With rev-vdW-DF2, we obtain for monoclinic CrTaTe4 (P2/m, monoclinic) (+2% uniaxial strain along [010], other dimensions held) a net magnetic moment μ of 0.43 μB per atom.

With PBEsol, we obtain for tetragonal Pb2FeTaO6 (P4/mmm, tetragonal) a net magnetic moment μ of 0.36 μB per atom.

Calculations on orthorhombic FeNiB2 (Amm2, orthorhombic) (-0.5% biaxial strain in the (001) plane) with PW91 yield a net magnetic moment μ of 0.25 μB per atom.

Calculations on MgLaCrO4 (P4/nmm) with PBE+U yield a net magnetic moment μ of 0.00 μB per atom.

With LAK, we obtain for orthorhombic Zr2WVO8 (Cmmm, orthorhombic) (-1.5% biaxial strain in the (001) plane) a net magnetic moment μ of 0.25 μB per atom.

With PBEsol+U, we obtain for orthorhombic CrTaO4 (Cmmm, orthorhombic) a net magnetic moment μ of 0.50 μB per atom.

With PBE, we obtain for monoclinic Mo2F5 (C2/c, monoclinic) (remark: not the ground state) a net magnetic moment μ of 1.00 μB per atom.

With PBE, we obtain for SrV12Mn16 (I-42m) a net magnetic moment μ of 0.00 μB per atom.